DFT results

With r2SCAN+U, we obtain for the SrMn2F6 (2-1-12) surface (P-31m, No. 162) a surface energy of 0.52 J/m². Calculations on the LaZnPO (101) surface (P4/nmm, No. 129) with DFT-r2SCAN yield a surface energy of 0.89 J/m². With DFT-r2SCAN, we obtain for the (114) surface of scheelite-type ScVO4 (I41/a) a surface energy of 0.93 J/m². With DFT-r2SCAN, we obtain for the Rh2HfSi (112) surface (Cmcm, No. 63) a surface energy of 2.02 J/m². With DFT-r2SCAN, we obtain for the double perovskite LiLa2RuO6 (10-2) surface a surface energy of 1.05 J/m². Calculations on the YZnSn (0001) surface (P63/mmc, No. 194) with DFT-r2SCAN yield a surface energy of 1.26 J/m². Calculations on the MgCd4O5 (11-20) surface (P3m1, No. 156) with DFT-r2SCAN yield a surface energy of 0.91 J/m². With DFT-r2SCAN, we obtain for the Ca3UO6 (21-34) surface (R-3, No. 148) a surface energy of 1.07 J/m².